{"compound": "rhombohedral Zn2Cd3S3Te2", "space_group": "R3m, no. 160", "method": "DFT-PBEsol", "C44 [GPa]": 16.09, "polycrystalline Poisson's ratio ν (Hill average)": 0.346, "longitudinal acoustic velocity (polycrystalline average) [km/s]": 3.893, "S-wave velocity of the polycrystalline material [km/s]": 1.887, "elastic-constant Debye temperature TD [K]": 213.3}